{"formula": "EuPtGa", "sg": "Pnma", "xc": "r2SCAN", "magnetic moment [Bohr magnetons per atom]": 0.00}
{"formula": "Fe13Co3", "sg": "P4/mmm", "xc": "r2SCAN+DMFT at 600 K with a fixed double counting", "share of the density of states projected onto magnetic ions at the poorer gap edge in dynamical mean-field theory (0 if there is no gap or a wide band sets it) [%]": 0.00, "DMFT average long-lived local moment per Fe atom [μB]": 1.85}
{"formula": "ZrGe3", "sg": "Cmcm", "xc": "r2SCAN", "volume per atom [Å3/atom]": 18.4}
{"formula": "SrIBr2", "sg": "C2/m", "xc": "r2SCAN+rVV10", "volume per atom [Å3/atom]": 41.4}
{"formula": "ReCoBe", "sg": "Imma", "case": "(112) surface", "xc": "r2SCAN", "work function Φ [eV]": 4.75}
{"formula": "CrRu", "sg": "P6_3/mmc", "xc": "r2SCAN", "shear modulus [GPa]": 135, "Young modulus [GPa]": 351}
{"formula": "AgZn2AlTe4", "sg": "I-42m", "xc": "r2SCAN", "B0 [GPa]": 49}
{"formula": "Y13Co2", "sg": "C2/m", "xc": "r2SCAN", "ρ_calc [g/cc]": 4.68, "formation energy with respect to competing phases [meV atom⁻¹]": 34, "cohesive energy Ec [eV atom⁻¹]": 4.20, "density of states at the Fermi energy [per eV per atom]": 0.87}
{"formula": "bixbyite-type thulium sesquisulfide", "experiment": "Tm2S3 (cubic): band gap 2.43 eV", "xc": "HSE06", "remark": "4f levels left out", "calculated E_gap [eV]": 3.19}
{"formula": "C6O3N6", "sg": "P21", "xc": "r2SCAN+D4", "crystal lattice energy [kJ mol⁻¹]": 105.2}
{"formula": "LiBH4", "sg": "Ama2", "xc": "the RPA on a reaction (on r2SCAN's orbitals, with some energies from r2SCAN)", "remark": "from its rivals", "mean ΔE_RPA for complete H2 loss [eV per molecule]": 0.86}
{"formula": "Eu2MgH6", "sg": "P-3m1", "xc": "r2SCAN", "remark": "not an altermagnet", "current spin polarization along the optimal direction [%]": 0.00, "maximum altermagnetic spin splitting [eV]": 0.00, "avg. altermagnetic splitting ΔE_avg [eV]": 0.000}
{"formula": "Mg4ZnS5", "sg": "R3m", "xc": "HSE06", "calculated E_gap [eV]": 3.85}
{"formula": "Li4Fe3AlO8", "sg": "P-4m2", "xc": "r2SCAN+U", "shear modulus [GPa]": 93, "Young modulus [GPa]": 230}
{"formula": "Hf2MoIn(210) surface", "sg": "Fm-3m", "xc": "r2SCAN", "work function Φ [eV]": 3.98}
{"formula": "Na4BaAs2", "sg": "R-3m", "xc": "r2SCAN+rVV10", "ρ_calc [g/cc]": 3.38, "formation energy with respect to competing phases [meV atom⁻¹]": 18, "cohesive energy Ec [eV atom⁻¹]": 2.60}
{"formula": "AgBC4N4", "sg": "P-43m", "xc": "r2SCAN", "shear modulus [GPa]": 3, "Young modulus [GPa]": 9}
{"formula": "ThWB4", "sg": "Cmmm", "case": "(131) surface", "xc": "r2SCAN", "specific surface energy [J/m^2]": 2.27}
{"formula": "TiMo7", "sg": "Im-3m", "xc": "r2SCAN", "ρ_calc [g/cc]": 9.59, "formation energy with respect to competing phases [meV atom⁻¹]": 4, "cohesive energy Ec [eV atom⁻¹]": 5.60, "density of states at the Fermi energy [per eV per atom]": 0.47}
{"formula": "Sc5O7(31-1) surface", "sg": "C2/m", "xc": "r2SCAN", "work function Φ [eV]": 1.36}
{"formula": "beta-manganese(II) sulfide", "xc": "r2SCAN+rVV10", "magnetic moment [Bohr magnetons per atom]": 0.00}
{"formula": "LuVO3 perovskite", "xc": "r2SCAN+U", "shear modulus [GPa]": 95, "Young modulus [GPa]": 248}
{"formula": "AlSI", "sg": "P2_1/c", "xc": "the RPA on formation and cohesion (on r2SCAN's orbitals)", "compound formation energy from RPA total energies [eV atom⁻¹]": -1.11, "RPA atomization energy per atom [eV atom⁻¹]": 3.49}
{"formula": "monoclinic CuMnO2", "xc": "HSE06", "calculated minimum direct band gap [eV]": 2.50}
{"formula": "ZrTaSb", "sg": "Pnma", "xc": "r2SCAN", "ΔEf [eV atom⁻¹]": -0.50}
{"formula": "BaV3O8", "sg": "P2_1/m", "xc": "HSE06", "calculated minimum direct band gap [eV]": 3.20, "ρ_calc [g/cc]": 4.25, "formation energy with respect to competing phases [meV atom⁻¹]": -5}
{"formula": "SrSi7P10", "sg": "P1", "xc": "r2SCAN", "shear modulus [GPa]": 36, "Young modulus [GPa]": 90}
{"formula": "CoC4H2O4·3H2O", "sg": "P-1", "xc": "r2SCAN+rVV10", "B0 [GPa]": 36}
{"formula": "PuGa4", "sg": "Imma", "xc": "r2SCAN", "max. atomic moment [μB]": 5.00, "saturation magnetic polarisation Js [T]": 0.00, "modulus of the electron spin polarization P(EF) [%]": 0.00, "energy of the lowest non-ferromagnetic order relative to the ferromagnetic state [meV per magnetic atom]": -61}
{"formula": "Tm2IrGa3", "sg": "P6_3/mmc", "xc": "r2SCAN", "ΔEf [eV atom⁻¹]": -0.88}
{"formula": "Ni3CuN", "sg": "Pm-3m", "xc": "r2SCAN", "magnetic moment [Bohr magnetons per atom]": 0.20}
{"formula": "FeCo2Sn3(001) surface", "sg": "Pmma", "xc": "r2SCAN", "specific surface energy [J/m^2]": 1.06}